{"formula": "Ni2LaSi", "sg": "#166", "case": "cell and coordinates from the r²SCAN meta-GGA", "xc": "r2SCAN+SOC + Boltzmann transport with a constant mean free path", "remark": "not checked against measurements", "transverse orbital magnetoresistance Δρ/ρ at Bλ = 100 T nm (averaged over three axes) [%]": 1.0, "transverse orbital magnetoresistance Δρ/ρ at Bλ = 1000 T nm (averaged over three axes) [%]": 24, "orbital Δρ/ρ (B ∥ I, three-axis average, Bℓ = 100 T nm) [%]": 0.50, "orbital Δρ/ρ (B ∥ I, three-axis average, Bℓ = 1000 T nm) [%]": 14}
{"formula": "the gas-phase dissociative electron attachment e⁻ + Ir(hfac)(CO) → Ir(CO) + hfac⁻", "case": "hfac: hexafluoroacetylacetonato", "xc": "B2GP-PLYP-D3(BJ)//ωB97X-D3(BJ)", "remark": "not checked against measurements", "thermodynamic threshold (T = 0 K) [eV]": -0.27}
{"formula": "aqueous HF + P(O)(OH)2(OB(OH)2) reaction that gives H3PO4 + BF(OH)2", "case": "1 M undissociated species in pure water, implicit solvent only", "xc": "LC-ωPBE-D3(BJ)/SMD//B3LYP-D4", "remark": "ωB97M-V favors borates' fluorination far too much, to judge by measurements; the continuum hydrates HF too weakly", "Gibbs free energy change for the reaction at 25 °C [kJ mol⁻¹]": -30.9}
{"formula": "amorphous In-Ga-Zn-O (In:Ga:Zn = 2:3:1)", "case": "In atom (with a share of the trapped electrons; neighbours O at 2.12, 2.17, 2.33, 2.38 and 2.53 Å; nearest metal Zn at 2.70 Å; 2.52 Å from the defect) at interstitial H (charge -1; as a hydroxyl; nearest metals Ga at 2.3 Å, Ga at 2.4 Å, Ga at 2.5 Å, In at 2.5 Å and In at 2.8 Å)", "xc": "HSE06 ΔSCF on r2SCAN geometries", "remark": "not checked against measurements; a learned potential made the glass; it may ionize in a larger cell; metals trap two of the electrons, and in HSE06 such forms are almost never as stable as charge +1; without the cell's charged background, about 0.2 eV higher per unit of positive charge", "indium 3d core-level binding energy minus its mean value in the film without defects [eV]": -1.33}
{"formula": "the reaction O2* → 2 O* on Rh(211) precovered with 16.9 O per nm²", "case": "1.07 nm² cell", "xc": "harmonic transition-state theory on rev-vdW-DF2", "remark": "this method missed its lab check on clean surfaces' barriers; the layer has a lower arrangement that the search missed; the surface itself rearranges; may include a further rebuilding of the surface; the layer is metastable; any barrier to entering the layer is left out", "log10(s_r) at 300 °C, with s_r the reactive sticking coefficient without blocking by the layer": 0.0}
{"formula": "Sr + Y system (two neutral atoms in free space)", "case": "lowest electronic state found, unrestricted calculation", "xc": "scalar-relativistic r2SCAN", "twice the total spin projection (2S_z) at 0.7 Å": 3, "twice the total spin projection (2S_z) at 0.8 Å": 3, "twice the total spin projection (2S_z) at 0.9 Å": 3, "twice the total spin projection (2S_z) at 1 Å": 3, "twice the total spin projection (2S_z) at 1.1 Å": 1, "twice the total spin projection (2S_z) at 1.2 Å": 1}
{"formula": "carbon", "sg": "#227", "case": "molybdenum substitutional, neutral charge state, spin magnetic moment 2 μ_B", "xc": "HSE06 (partly with r2SCAN force constants) + T-matrix and Boltzmann transport", "remark": "the same calculation in r2SCAN missed its lab check; leaves out scattering by the defect's spin or reorientation; from a small supercell, whose images affect the defect strongly", "concentration of defects at which the phonon thermal conductivity at 300 K falls by 10% [per cm³]": 1.2e+18, "concentration of defects at which the phonon thermal conductivity at 300 K falls by 50% [per cm³]": 1.7e+19}
{"formula": "α-cristobalite SiO2(101) surface with 4.9 single silanols/nm²", "case": "etch step (*CH2)SiF2(CH3) + H2O(g) → *CH3 + SiF2(CH3)(OH)(g) (H2O breaking the last Si-C back bond), 1.63 nm² slab model", "xc": "r2SCAN+rVV10", "Si-O distance at the transition state (a bond that the reaction forms) [Å]": 1.76, "C-H distance at the transition state (a bond that the reaction forms) [Å]": 1.47, "scissile O–H bond length in the transition structure [Å]": 1.14, "scissile Si–C bond length in the transition structure [Å]": 2.32, "lower bound on the wavenumber of the unstable (imaginary) mode at the TS [cm^-1]": 1064}
{"formula": "reaction Ir(MeCp)(cod)* → Ir(cyclo[CCH2CH2CHCHCH2CH2CH])(MeCp)* + H* on Ir(111) precovered with 0.6 (MeCp) per nm²", "case": "1.61 nm² cell, cod: 1,5-cyclooctadiene", "xc": "harmonic transition-state theory on rev-vdW-DF2", "remark": "this method missed its lab check on clean surfaces' barriers; may be too fast, as any rise to the separated fragments isn't counted", "log₁₀ of the forward rate constant k_f (s⁻¹) at 200 °C": 7.8, "log₁₀ of the forward rate constant k_f (s⁻¹) at 300 °C": 8.4, "log₁₀ of the forward rate constant k_f (s⁻¹) at 400 °C": 8.9}
{"formula": "Fe single atom on freestanding 1H-MoS2 (monolayer) with a 21.8° tilt grain boundary of 5-7 dislocation cores and S-S bonds", "xc": "r2SCAN+rVV10", "remark": "not checked against measurements; a trap on the path costs more to leave; leaving the opening costs more", "through-sheet diffusion barrier from where the atom lands [eV]": 0.00}
{"formula": "amorphous Ga2O3", "case": "Ga atom (bonded to 4 O at 1.84 to 1.93 Å), defect-free, quenched sample 4", "xc": "HSE06 on r2SCAN geometries", "remark": "such values missed their lab check; a learned potential made the glass", "nuclear quadrupole coupling constant C_Q of ⁷¹Ga [MHz]": -18.4}
{"formula": "polar orthorhombic (Pca21) ZrO2 with Sr on 6.25% of the cation sites and compensating vacancies on 3.12% of the O sites, with the dopants filling adjacent cation planes in turn, normal to the polar phase's c axis", "case": "stress-free, Zr30Sr2O62 cell", "xc": "DFT-PBEsol", "remark": "not checked against measurements", "calculated E_gap (counting any defect levels) [eV]": 3.57}
{"formula": "Zr* adlayer on Si-terminated ZrSi2(021) (cell axes c < a < b)", "case": "lateral cell area: 0.92 nm²", "xc": "optB88-vdW//rev-vdW-DF2", "remark": "not checked against measurements; the surface itself rearranges; may be far too high, as forms that rebuild the surface were set aside", "mean formation energy per adsorbate under Zr-rich conditions (μ_Zr of the bulk solid) at 14.2 nm⁻² [eV]": 0.09}
{"formula": "amorphous In-Ga-O with In:Ga = 1:5", "case": "Ga atom (bonded to 4 O; 2.28 Å from the defect) at an O vacancy (charge +2; the missing O was bonded to 3 Ga; nearest metals Ga at 2.0 Å, Ga at 2.2 Å, Ga at 2.3 Å, Ga at 3.2 Å and Ga at 3.9 Å)", "xc": "DFT (r2SCAN)", "remark": "such values missed their lab check; a learned potential made the glass", "nuclear quadrupole coupling constant C_Q of ⁷¹Ga [MHz]": -32.0, "asymmetry parameter of the nuclear quadrupole interaction": 0.46}
{"formula": "cobalt disilicide", "sg": "#225", "case": "freestanding 1.84 nm (111) film, 18 atomic layers thick, terminated on each side by Si 0.77 Å above the next Co plane before relaxation, current in the [1-21] direction at 300 K", "xc": "RPBE on rescaled r2SCAN geometries", "remark": "not checked against measurements", "G_ball/W [G₀/nm]": 19.1, "ballistic Landauer conductance per cross-sectional area G/A [×10¹⁵ S/m²]": 0.795, "ballistic conductance per unit area relative to bulk": 0.997, "bulk-normalized conductivity (CRTA, same τ as bulk)": 0.759}
{"formula": "gas-phase reaction BH(NMe2)2 → BH(NMe2) + NMe2", "xc": "r2SCAN-D4//PBE0-D3(BJ)", "remark": "not checked against measurements", "ΔH_diss(298 K) of the bond [kJ mol⁻¹]": 432.2}
{"formula": "SiH2(GeH3)-H + HO2⁻ reaction (Si-H oxidation in water, cluster model of SiGe)", "case": "reactants plus 3 explicit H2O, etchant conc. 1 M, multistep oxidative route", "xc": "DLPNO-CCSD(T)/CBS//B3LYP-D4 plus ωB97M-V/SMD solvation", "remark": "this method missed its lab check", "maximum Gibbs energy rise from the reactants or any minimum to a later transition state at 25 °C [kJ mol⁻¹]": 69.2, "decadic logarithm of the Eyring–Polanyi rate per bond in s⁻¹ at 25 °C with etchant at 1 mol dm⁻³": 0.7}
{"formula": "gas-phase reaction Ti(MeCp)(NMe2)3 → Ti(MeCp)H(NMe2)2 + MeN=CH2", "xc": "ωB97M(2)//PBE0-D3(BJ)", "remark": "not checked against measurements", "one-step activation enthalpy at 298 K [kJ mol⁻¹]": 212.3}
{"formula": "first-formed intermediate of the aqueous etch step in which H2O, with the help of H3PO4, breaks the Si-N bond of Si(OH)3-N(SiH3)2 (a cluster representing silicon nitride)", "case": "3 further explicit waters, etchant at 1 mol/L, associative path; at this point: adduct", "xc": "B3LYP-D4/C-PCM", "interatomic distance r(Si-N) for the bond to the departing group [Å]": 1.994}
{"formula": "cyclo[CH2CH2CH2CH2CH2] adsorbed on Al-terminated θ-CuAl2(001)", "xc": "rev-vdW-DF2", "r_max(C–C), adsorbate-internal bonds [Å]": 1.55}
{"formula": "amorphous In-Ga-Zn oxide (In:Ga:Zn = 5:1:3)", "case": "O atom (bonded to 2 In and 1 Zn; to 2 In and 2 Zn without the defect; 2.40 Å from the defect) at an O vacancy (charge +2; the missing O was bonded to 3 In and 1 Zn; nearest metals In at 2.3 Å, In at 2.3 Å, Zn at 2.6 Å, In at 2.6 Å and In at 3.7 Å)", "xc": "LAK on r2SCAN geometries", "remark": "such values missed their lab check; a learned potential made the glass", "oxygen-17 quadrupolar coupling C_Q [MHz]": 3.92}
{"formula": "H_i in amorphous InGaZnO4 generated with a cooling rate of 3 K/ps", "case": "mean value over the sites", "xc": "hybrid DFT (HSE06)", "remark": "a learned potential made the glass; not checked against measurements", "minimum activation energy for a single proton jump to another O, charge state +1 [eV]": 0.67}
{"formula": "Al(Me-amd)(C2H5)2 adsorbed on Al/Ir-terminated IrAl(110)", "case": "Me-amd: N,N'-dimethylacetamidinate", "xc": "rev-vdW-DF2", "remark": "this method missed its lab check on binding energies", "adsorption free energy in the harmonic approximation at 200 °C and 10 Pa [eV]": -0.34, "adsorption free energy in the harmonic approximation at 300 °C and 10 Pa [eV]": 0.03, "adsorption free energy in the harmonic approximation at 400 °C and 10 Pa [eV]": 0.39}
{"formula": "Cu at the Rh(111)/TaN(0001) coincidence interface with Ta-terminated WC-type TaN", "case": "one solute per 1.00 nm² of interface, lattice-matched at 16:13 surface cells with a 13.9° twist, mismatch strain of 1.5% and 1.5% taken up by TaN", "xc": "DFT-PBEsol", "remark": "the same calculation in r2SCAN missed its lab check; an idealized interface, with no sites tried inside the TaN; the conductor would break within itself first", "free-surface minus interface segregation energy per solute atom (Rice-Wang, negative = embrittling), with the solute on the Rh fracture surface [eV]": -0.24}
{"formula": "bismuth-doped Si3Ge (P-4m2) containing 2.5×10²⁰ cm⁻³ of substitutional Bi_Ge (2.08% of that sublattice)", "case": "atomically ordered alloy, neutral dopants on a regular lattice, r2SCAN cell of the dopant-free crystal, SOC off", "xc": "LAK on r2SCAN geometries", "remark": "not checked against measurements; the sampled k-points may miss some valleys", "Fermi energy above the conduction band edge for jellium doping of the pure host to the same electron density [eV]": 0.225}
{"formula": "the gas-phase dissociative ionization e⁻ + Cu(nacnac)(NH3) → Cu(nacnac) + NH3⁺ + 2 e⁻", "case": "nacnac: N,N'-dimethyl-2,4-pentanediiminato", "xc": "ωB97M-V//ωB97X-D3(BJ)", "remark": "not checked against measurements", "thermodynamic threshold (T = 0 K) [eV]": 10.85}
{"formula": "normal O site near the interface of an amorphous HfO2 film on amorphous InGaZnO4", "case": "1.8 Å into the amorphous HfO2 from interface 2, total charge +1, reaction: O-H → H on another O, sought towards the channel's middle", "xc": "HISS + transition-state theory with a kT/h prefactor", "remark": "one path at one site in one model; not checked against measurements", "lg(k_f/s⁻¹), ZPE-corrected, at 125 °C": 3.4, "lg(k_f/s⁻¹), ZPE-corrected, at 400 °C": 7.5}
{"formula": "amorphous In-Ga oxide (In:Ga = 2:1)", "case": "In atom (bonded to 6 O; to 5 O without the defect; 3.36 Å from the defect) at an O vacancy (charge 0; the missing O was bonded to 1 In and 2 Ga; nearest metals In at 1.7 Å, Ga at 1.8 Å, Ga at 2.5 Å, Ga at 3.3 Å and In at 3.4 Å)", "xc": "LAK on r2SCAN geometries", "remark": "such values missed their lab check, which had only other elements; a learned potential made the glass; includes a lasting rearrangement of the glass", "C_Q(¹¹⁵In) [MHz]": -236}
{"formula": "gaseous SnH(NH2)2⁺", "case": "cation of: diamidohydridotin", "xc": "ωB97M-V//ωB97X-D3(BJ)", "2S+1 (ground state)": 1}
{"formula": "silicon", "sg": "#227", "case": "(111) cleavage with Bi replacing Si atoms at the fracture plane, bismuth sheet concentration 1.95/nm², equivalent to 1 in every 4 primitive planar cells, neutral supercell, split at an interlayer distance of 2.36 Å", "xc": "DFT (r2SCAN)", "rigid-body separation energy E_sep at a crack opening of 2.2 Å [J m-2]": 2.522, "energy per unit area to pull the two halves far apart without relaxation [J m-2]": 2.639}
{"formula": "SiMe3(NHSiMe3) adsorbed on Ge(100)-(2×1), with one Cl on each dimer atom", "case": "molecular adsorbate, areal density 0.78 nm⁻²", "xc": "rev-vdW-DF2//r2SCAN+rVV10", "remark": "not checked against measurements", "E_slab+ads − E_slab − E_ads,free [eV]": -0.45}
{"formula": "free-standing rs-MgO(100) (bulk space group Fm-3m, thickness of 8 cation layers)", "case": "2×2 in-plane cell, uptake of 2 HCl per face per 35 Å²", "xc": "one-shot HSE06 on r2SCAN+rVV10 orbitals and geometries", "remark": "not checked against measurements; sensitive to the arrangement of H; the k-mesh can miss a band edge", "E_vac − E_CBM(bulk) at the surface with the higher vacuum level [eV]": 3.92, "E_vac − E_CBM(bulk) at the face with the lower vacuum level [eV]": 2.28}